orthorhombic ZrNiSi2 in Cmcm, orthorhombic by optB86b-vdW => DOS near E_F (about ±0.2 eV) 0.213 states/eV per atom